Simulation summary

Gd3SbO3 [C2/m, No. 12], at 10 gigapascals by HISS (remark: not the ground state) => calculated band gap Eg 1.14 eV